Relaxed structures from a DFT study of interstitial C at the 30° Shockley partial in Ge (Fd-3m)

They can include metastable forms and reference structures, such as a clean host or a free molecule. Learned potentials proposed many of the starting structures, and made any amorphous part.

The defect in the dipole's cell (CGe576, charge -1, net moment 1 μB), relaxed in r2SCAN:
577
Lattice="21.4749 -19.7064 0.976 20.3655 19.7064 -0.8394 0 0 16.0607" pbc="T T T"
Ge 12.51 9.433 -0.345
Ge 28.776 10.241 -0.269
Ge 14.837 10.285 -0.251
Ge 14.848 12.774 -0.267
Ge 17.224 6.152 -0.164
Ge 26.5 6.957 -0.164
Ge 19.522 9.423 -0.154
Ge 26.473 9.407 -0.184
Ge 17.203 13.545 -0.152
Ge 17.281 3.693 -0.086
Ge 24.251 3.682 -0.052
Ge 24.193 6.137 -0.118
Ge 19.547 6.964 -0.128
Ge 21.845 10.236 -0.142
Ge 21.849 12.695 -0.123
Ge 24.166 13.511 -0.142
Ge 17.249 16.008 -0.101
Ge 24.203 15.968 -0.082
Ge 21.947 2.862 -0.034
Ge 19.604 16.821 -0.047
Ge 19.753 -0.412 0.098
Ge 15.2 0.408 0.083
Ge 22.055 0.406 0.08
Ge 17.584 -3.687 0.228
Ge 19.887 -2.867 0.202
Ge 12.936 -0.428 0.161
Ge 12.967 -2.899 0.293
Ge 26.874 -2.871 0.289
Ge 29.313 -6.961 0.433
Ge 10.745 -6.303 0.467
Ge 31.644 -6.106 0.53
Ge 10.738 -3.896 0.464
Ge 31.642 -3.621 0.476
Ge 8.409 -7.032 0.59
Ge 6.141 -2.899 0.703
Ge 33.995 -2.807 0.819
Ge 6.213 -0.412 0.876
Ge 3.962 0.428 0.969
Ge 41.31 -0.415 1.095
Ge 39.03 0.431 1.143
Ge 4.24 2.887 1.202
Ge 33.991 -0.356 1.271
Ge 6.607 3.686 1.284
Ge 6.649 6.154 1.372
Ge 34.562 3.773 1.49
Ge 34.575 6.212 1.546
Ge 8.997 6.94 1.584
Ge 11.343 10.271 1.639
Ge 13.713 6.142 1.746
Ge 29.944 7.037 1.729
Ge 29.935 9.468 1.728
Ge 9.602 -0.653 1.801
Ge 11.438 2.812 1.759
Ge 32.255 2.988 1.782
Ge 13.758 3.675 1.838
Ge 27.661 6.159 1.844
Ge 16.037 6.977 1.817
Ge 16.02 9.447 1.774
Ge 18.354 10.248 1.844
Ge 25.315 10.225 1.833
Ge 25.31 12.675 1.849
Ge 18.461 2.868 1.949
Ge 27.706 3.705 1.915
Ge 20.715 6.141 1.892
Ge 23.03 6.955 1.889
Ge 23.002 9.41 1.865
Ge 18.365 12.711 1.858
Ge 20.696 13.522 1.89
Ge 23.072 16.805 1.947
Ge 25.413 2.868 1.968
Ge 20.775 3.684 1.961
Ge 20.744 15.981 1.951
Ge 16.291 -0.415 2.143
Ge 23.225 -0.417 2.101
Ge 29.991 -0.398 2.129
Ge 11.752 0.385 2.142
Ge 18.59 0.413 2.104
Ge 25.513 0.411 2.088
Ge 18.785 -16.803 2.187
Ge 21.103 -15.979 2.173
Ge 21.145 -13.52 2.249
Ge 21.059 -3.688 2.223
Ge 16.419 -2.871 2.234
Ge 23.37 -2.872 2.231
Ge 16.522 -12.681 2.309
Ge 23.468 -12.706 2.268
Ge 16.52 -10.232 2.34
Ge 23.479 -10.245 2.301
Ge 18.832 -9.414 2.298
Ge 25.806 -9.434 2.35
Ge 18.806 -6.961 2.288
Ge 25.788 -6.972 2.332
Ge 21.118 -6.144 2.278
Ge 14.126 -3.706 2.3
Ge 28.067 -3.689 2.338
Ge 14.169 -6.159 2.355
Ge 28.114 -6.153 2.412
Ge 9.579 -3.011 2.439
Ge 30.38 -2.825 2.409
Ge 30.49 -10.281 2.513
Ge 11.889 -9.445 2.474
Ge 11.876 -7.011 2.493
Ge 32.116 0.64 2.492
Ge 32.835 -6.95 2.565
Ge 7.255 -6.225 2.62
Ge 35.183 -6.15 2.736
Ge 7.275 -3.784 2.658
Ge 35.23 -3.684 2.789
Ge 7.579 0.372 2.807
Ge 37.596 -2.874 2.903
Ge 2.856 -0.429 2.969
Ge 0.584 0.421 3.01
Ge 35.59 0.453 3.04
Ge 37.856 -0.408 3.108
Ge 7.803 2.821 3.275
Ge 35.7 2.908 3.436
Ge 10.177 6.079 3.627
Ge 33.427 7.022 3.575
Ge 10.174 3.583 3.691
Ge 31.093 6.291 3.732
Ge 12.511 6.939 3.727
Ge 12.513 9.422 3.673
Ge 31.106 3.883 3.755
Ge 17.217 6.151 3.849
Ge 26.475 9.419 3.837
Ge 14.851 10.242 3.778
Ge 28.784 10.242 3.767
Ge 14.873 12.71 3.778
Ge 14.953 2.859 3.892
Ge 28.871 2.89 3.92
Ge 17.274 3.689 3.931
Ge 24.197 6.141 3.903
Ge 19.542 6.963 3.889
Ge 26.503 6.969 3.858
Ge 19.52 9.423 3.86
Ge 21.843 10.237 3.874
Ge 21.852 12.698 3.892
Ge 17.21 13.527 3.869
Ge 24.174 13.513 3.874
Ge 17.265 15.99 3.935
Ge 24.218 15.972 3.931
Ge 21.949 2.866 3.986
Ge 24.253 3.686 3.971
Ge 19.605 16.813 3.974
Ge 19.782 -0.409 4.112
Ge 26.607 -0.417 4.146
Ge 15.081 0.406 4.133
Ge 22.075 0.411 4.102
Ge 28.864 0.419 4.114
Ge 22.237 -16.813 4.167
Ge 17.642 -15.971 4.215
Ge 24.571 -15.986 4.196
Ge 17.588 -3.691 4.243
Ge 19.888 -2.866 4.218
Ge 12.772 -0.452 4.241
Ge 17.671 -13.516 4.294
Ge 24.625 -13.524 4.277
Ge 19.986 -12.697 4.265
Ge 26.962 -12.715 4.345
Ge 19.99 -10.24 4.301
Ge 22.309 -9.425 4.305
Ge 22.284 -6.968 4.294
Ge 24.605 -6.156 4.323
Ge 17.644 -6.145 4.297
Ge 24.548 -3.698 4.262
Ge 12.969 -2.899 4.317
Ge 26.861 -2.868 4.307
Ge 13.062 -10.256 4.445
Ge 26.985 -10.245 4.37
Ge 15.363 -9.417 4.358
Ge 15.34 -6.968 4.351
Ge 29.329 -6.949 4.442
Ge 29.323 -9.432 4.491
Ge 10.695 -6.167 4.497
Ge 31.666 -6.089 4.532
Ge 10.68 -3.705 4.499
Ge 31.676 -3.592 4.468
Ge 8.402 -7.019 4.62
Ge 6.181 -2.932 4.712
Ge 34.077 -2.843 4.791
Ge 6.402 -0.464 4.831
Ge 4.1 0.404 4.944
Ge 32.286 0.641 5.003
Ge 34.47 -0.398 5.051
Ge 41.243 -0.42 5.118
Ge 38.963 0.42 5.175
Ge 4.259 2.874 5.208
Ge 6.618 3.677 5.28
Ge 6.657 6.147 5.376
Ge 34.591 3.781 5.48
Ge 34.589 6.217 5.552
Ge 9.002 6.936 5.593
Ge 11.342 10.27 5.65
Ge 32.298 2.993 5.666
Ge 11.407 2.793 5.789
Ge 13.701 6.126 5.768
Ge 16.033 6.955 5.842
Ge 29.962 7.001 5.786
Ge 16.024 9.42 5.803
Ge 29.945 9.441 5.767
Ge 13.739 3.655 5.859
Ge 27.714 3.7 5.924
Ge 20.715 6.142 5.909
Ge 27.664 6.153 5.863
Ge 23.029 6.955 5.907
Ge 22.998 9.41 5.882
Ge 18.354 10.241 5.863
Ge 25.311 10.222 5.854
Ge 18.368 12.704 5.881
Ge 25.302 12.671 5.874
Ge 20.697 13.522 5.906
Ge 30.257 -0.369 6.018
Ge 18.464 2.872 5.965
Ge 25.418 2.865 5.991
Ge 20.777 3.686 5.98
Ge 20.748 15.982 5.971
Ge 23.077 16.809 5.959
Ge 16.326 -0.416 6.117
Ge 23.209 -0.419 6.146
Ge 18.615 0.417 6.099
Ge 25.494 0.409 6.144
Ge 18.762 -16.815 6.202
Ge 21.086 -15.983 6.187
Ge 21.055 -3.69 6.239
Ge 16.423 -2.872 6.243
Ge 23.364 -2.874 6.248
Ge 21.134 -13.524 6.265
Ge 16.531 -12.681 6.319
Ge 23.459 -12.703 6.283
Ge 23.477 -10.242 6.316
Ge 18.833 -9.417 6.315
Ge 18.803 -6.963 6.307
Ge 25.798 -6.964 6.344
Ge 21.115 -6.147 6.295
Ge 14.131 -3.711 6.322
Ge 28.095 -3.669 6.341
Ge 11.578 0.358 6.264
Ge 16.522 -10.233 6.353
Ge 25.807 -9.429 6.365
Ge 14.174 -6.165 6.364
Ge 28.13 -6.139 6.419
Ge 30.429 -2.812 6.407
Ge 30.491 -10.285 6.525
Ge 11.893 -9.461 6.458
Ge 11.881 -7.024 6.454
Ge 32.832 -6.951 6.578
Ge 9.544 -2.997 6.589
Ge 7.244 -6.228 6.651
Ge 35.184 -6.171 6.75
Ge 7.25 -3.791 6.712
Ge 35.234 -3.71 6.797
Ge 37.59 -2.886 6.927
Ge 2.878 -0.422 6.931
Ge 7.399 0.412 6.927
Ge 0.583 0.416 6.994
Ge 35.549 0.456 7.088
Ge 37.812 -0.419 7.165
Ge 9.534 -0.646 7.264
Ge 7.768 2.845 7.307
Ge 35.683 2.906 7.449
Ge 10.166 6.083 7.646
Ge 33.435 7.01 7.59
Ge 10.156 3.59 7.712
Ge 31.153 6.134 7.747
Ge 12.504 6.94 7.743
Ge 12.509 9.423 7.687
Ge 31.195 3.662 7.783
Ge 14.849 10.237 7.795
Ge 28.778 10.232 7.783
Ge 14.869 12.704 7.797
Ge 14.965 2.858 7.906
Ge 28.891 2.881 7.926
Ge 17.279 3.695 7.949
Ge 24.195 6.136 7.921
Ge 17.222 6.154 7.872
Ge 19.544 6.965 7.906
Ge 26.503 6.954 7.878
Ge 19.52 9.424 7.88
Ge 26.473 9.404 7.853
Ge 21.841 10.237 7.891
Ge 21.844 12.696 7.911
Ge 17.206 13.525 7.889
Ge 24.162 13.513 7.892
Ge 29.07 0.432 8.044
Ge 21.951 2.861 8.005
Ge 24.258 3.681 7.991
Ge 17.258 15.989 7.962
Ge 24.198 15.97 7.952
Ge 19.604 16.813 7.995
Ge 19.755 -0.411 8.145
Ge 26.763 -0.416 8.111
Ge 15.197 0.409 8.117
Ge 22.059 0.406 8.141
Ge 22.229 -16.819 8.176
Ge 17.63 -15.981 8.236
Ge 24.57 -15.994 8.198
Ge 19.885 -2.867 8.237
Ge 12.934 -0.427 8.194
Ge 17.665 -13.523 8.312
Ge 24.622 -13.532 8.284
Ge 19.981 -12.702 8.283
Ge 19.99 -10.244 8.316
Ge 22.309 -9.426 8.321
Ge 22.29 -6.967 8.306
Ge 24.611 -6.153 8.333
Ge 17.635 -6.146 8.314
Ge 17.583 -3.69 8.261
Ge 24.557 -3.693 8.269
Ge 12.965 -2.898 8.325
Ge 26.876 -2.873 8.308
Ge 26.962 -12.727 8.353
Ge 26.982 -10.255 8.382
Ge 15.358 -9.428 8.374
Ge 15.33 -6.977 8.369
Ge 13.048 -10.248 8.459
Ge 29.319 -9.44 8.503
Ge 29.323 -6.956 8.454
Ge 10.741 -6.299 8.499
Ge 31.658 -6.097 8.547
Ge 10.735 -3.894 8.496
Ge 31.675 -3.602 8.478
Ge 8.41 -7.037 8.632
Ge 6.136 -2.896 8.736
Ge 34.068 -2.848 8.771
Ge 6.204 -0.41 8.903
Ge 3.949 0.427 8.995
Ge 34.462 -0.416 9.05
Ge 41.26 -0.419 9.138
Ge 38.959 0.411 9.216
Ge 4.234 2.884 9.231
Ge 6.602 3.684 9.312
Ge 6.645 6.151 9.401
Ge 34.599 3.741 9.533
Ge 34.588 6.188 9.567
Ge 8.993 6.936 9.612
Ge 11.336 10.266 9.665
Ge 9.599 -0.651 9.83
Ge 11.436 2.813 9.79
Ge 32.336 2.865 9.814
Ge 13.71 6.142 9.78
Ge 29.985 6.964 9.765
Ge 16.019 9.44 9.829
Ge 29.955 9.416 9.761
Ge 13.755 3.676 9.87
Ge 27.741 3.683 9.946
Ge 20.713 6.142 9.925
Ge 27.682 6.139 9.875
Ge 16.036 6.973 9.861
Ge 23.028 6.956 9.922
Ge 23 9.411 9.897
Ge 18.352 10.245 9.882
Ge 25.313 10.224 9.865
Ge 18.362 12.707 9.903
Ge 25.309 12.675 9.881
Ge 20.692 13.521 9.926
Ge 18.46 2.868 9.982
Ge 25.443 2.857 10
Ge 20.774 3.685 9.994
Ge 20.742 15.98 9.994
Ge 23.069 16.806 9.982
Ge 23.292 -0.415 10.14
Ge 30.166 -0.429 10.108
Ge 18.583 0.413 10.14
Ge 25.611 0.403 10.129
Ge 32.426 0.411 10.096
Ge 18.753 -16.819 10.226
Ge 21.08 -15.991 10.202
Ge 16.285 -0.416 10.177
Ge 11.747 0.386 10.173
Ge 21.131 -13.531 10.281
Ge 16.527 -12.694 10.341
Ge 23.457 -12.714 10.296
Ge 23.473 -10.252 10.33
Ge 18.833 -9.419 10.328
Ge 18.809 -6.964 10.317
Ge 21.122 -6.144 10.307
Ge 14.125 -3.709 10.33
Ge 21.068 -3.686 10.252
Ge 28.065 -3.703 10.348
Ge 16.417 -2.872 10.265
Ge 23.383 -2.872 10.261
Ge 16.522 -10.242 10.368
Ge 25.8 -9.442 10.377
Ge 25.785 -6.979 10.356
Ge 14.168 -6.163 10.384
Ge 28.11 -6.166 10.432
Ge 30.383 -2.87 10.418
Ge 30.484 -10.286 10.542
Ge 11.893 -9.456 10.495
Ge 11.876 -7.018 10.517
Ge 9.577 -3.008 10.47
Ge 32.822 -6.957 10.595
Ge 7.252 -6.22 10.652
Ge 7.273 -3.78 10.689
Ge 35.174 -6.174 10.764
Ge 35.2 -3.715 10.788
Ge 7.575 0.375 10.832
Ge 37.565 -2.889 10.95
Ge 2.841 -0.427 10.994
Ge 0.563 0.417 11.044
Ge 37.84 -0.432 11.246
Ge 35.586 0.459 11.217
Ge 7.801 2.823 11.304
Ge 35.699 2.919 11.529
Ge 33.436 7.013 11.594
Ge 10.172 3.585 11.722
Ge 10.175 6.082 11.658
Ge 12.507 9.431 11.706
Ge 31.179 3.738 11.807
Ge 31.139 6.183 11.77
Ge 12.508 6.945 11.758
Ge 28.79 10.23 11.781
Ge 14.839 10.266 11.823
Ge 14.85 12.746 11.831
Ge 14.951 2.859 11.923
Ge 17.215 6.149 11.887
Ge 24.203 6.137 11.927
Ge 19.54 6.962 11.921
Ge 26.512 6.959 11.881
Ge 19.52 9.423 11.894
Ge 26.48 9.411 11.861
Ge 21.842 10.238 11.905
Ge 21.852 12.697 11.923
Ge 17.199 13.535 11.908
Ge 24.173 13.514 11.903
Ge 21.958 2.863 12.011
Ge 28.907 2.87 11.961
Ge 17.272 3.687 11.964
Ge 24.264 3.68 11.993
Ge 17.245 15.996 11.981
Ge 24.22 15.974 11.961
Ge 19.594 16.815 12.011
Ge 19.795 -0.411 12.134
Ge 22.094 0.408 12.12
Ge 22.224 -16.818 12.197
Ge 24.56 -15.991 12.223
Ge 19.893 -2.867 12.246
Ge 26.78 -0.412 12.18
Ge 33.543 -0.361 12.228
Ge 15.073 0.406 12.163
Ge 29.099 0.418 12.159
Ge 17.642 -15.974 12.27
Ge 17.672 -13.518 12.335
Ge 24.615 -13.532 12.306
Ge 19.986 -12.696 12.3
Ge 19.993 -10.238 12.332
Ge 22.312 -9.422 12.335
Ge 22.292 -6.962 12.323
Ge 17.646 -6.146 12.325
Ge 17.591 -3.693 12.271
Ge 24.568 -3.689 12.29
Ge 12.968 -2.901 12.347
Ge 26.892 -2.872 12.334
Ge 12.767 -0.454 12.271
Ge 26.952 -12.726 12.374
Ge 26.97 -10.261 12.4
Ge 15.364 -9.422 12.386
Ge 15.341 -6.972 12.378
Ge 24.615 -6.151 12.352
Ge 13.063 -10.263 12.463
Ge 29.304 -9.456 12.521
Ge 29.295 -6.983 12.471
Ge 10.696 -6.172 12.522
Ge 10.68 -3.709 12.527
Ge 31.593 -3.673 12.487
Ge 8.405 -7.027 12.64
Ge 31.617 -6.142 12.565
Ge 6.181 -2.927 12.741
Ge 33.904 -2.795 12.654
Ge 6.403 -0.46 12.854
Ge 4.102 0.406 12.965
Ge 41.258 -0.421 13.17
Ge 4.257 2.876 13.235
Ge 38.984 0.403 13.289
Ge 6.617 3.678 13.309
Ge 6.657 6.148 13.406
Ge 34.614 3.846 13.576
Ge 34.583 6.269 13.593
Ge 9.002 6.941 13.624
Ge 11.341 10.283 13.684
Ge 11.406 2.795 13.819
Ge 32.342 2.993 13.82
Ge 13.7 6.13 13.799
Ge 29.97 6.989 13.786
Ge 16.019 9.432 13.836
Ge 29.948 9.432 13.775
Ge 13.738 3.658 13.89
Ge 20.717 6.141 13.935
Ge 27.671 6.147 13.886
Ge 16.03 6.964 13.874
Ge 23.031 6.954 13.93
Ge 23.001 9.408 13.909
Ge 18.352 10.244 13.894
Ge 25.313 10.221 13.877
Ge 18.367 12.707 13.911
Ge 25.305 12.67 13.899
Ge 20.698 13.522 13.937
Ge 18.466 2.868 13.991
Ge 25.425 2.862 14.013
Ge 20.778 3.684 14.002
Ge 27.72 3.693 13.952
Ge 20.75 15.981 13.998
Ge 23.081 16.809 13.988
Ge 16.325 -0.418 14.14
Ge 18.615 0.413 14.117
Ge 25.538 0.405 14.136
Ge 18.772 -16.821 14.248
Ge 21.087 -15.982 14.222
Ge 23.241 -0.417 14.151
Ge 30.293 -0.37 14.246
Ge 21.137 -13.521 14.298
Ge 23.46 -12.702 14.314
Ge 23.477 -10.24 14.347
Ge 18.84 -9.405 14.345
Ge 18.81 -6.954 14.336
Ge 21.122 -6.14 14.324
Ge 21.064 -3.685 14.267
Ge 16.423 -2.874 14.271
Ge 23.376 -2.872 14.274
Ge 11.577 0.359 14.295
Ge 32.583 0.585 14.25
Ge 16.535 -12.663 14.357
Ge 16.53 -10.219 14.384
Ge 25.806 -9.43 14.396
Ge 25.794 -6.965 14.378
Ge 14.174 -6.167 14.391
Ge 14.132 -3.713 14.35
Ge 28.091 -3.677 14.382
Ge 11.896 -9.466 14.481
Ge 11.882 -7.029 14.479
Ge 28.124 -6.147 14.455
Ge 30.422 -2.835 14.463
Ge 30.489 -10.279 14.558
Ge 32.82 -6.935 14.61
Ge 9.547 -2.999 14.618
Ge 35.653 0.729 14.553
Ge 7.246 -6.227 14.671
Ge 7.253 -3.79 14.736
Ge 35.135 -6.028 14.758
Ge 35.138 -3.501 14.781
Ge 37.552 -2.827 14.947
Ge 2.907 -0.424 14.961
Ge 0.625 0.419 15.021
Ge 7.399 0.413 14.956
Ge 9.534 -0.646 15.294
Ge 37.728 -0.371 15.254
Ge 7.768 2.846 15.337
C 34.013 0.329 15.539
Ge 35.76 2.984 15.524
Ge 33.423 7.041 15.633
Ge 10.157 3.593 15.743
Ge 10.168 6.088 15.677
Ge 31.144 3.767 15.823
Ge 31.122 6.209 15.792
Ge 12.506 6.947 15.774
Ge 14.967 2.857 15.933
Ge 28.871 2.896 15.971
Ge 28.962 0.438 16.123
Ge 22.243 -16.815 16.206
Ge 24.578 -15.99 16.229
Ge 26.689 -0.418 16.164
Ge 17.683 -15.91 16.273
Ge 17.695 -13.472 16.347
Ge 24.626 -13.529 16.315
Ge 20.005 -12.669 16.316
Ge 20.005 -10.22 16.348
Ge 22.294 -6.956 16.339
Ge 17.637 -6.142 16.343
Ge 24.556 -3.69 16.305
Ge 26.965 -12.726 16.385
Ge 26.981 -10.256 16.414
Ge 15.359 -9.419 16.405
Ge 22.32 -9.411 16.353
Ge 15.331 -6.97 16.399
Ge 24.613 -6.148 16.368
Ge 13.045 -10.226 16.496
Ge 29.316 -9.441 16.538
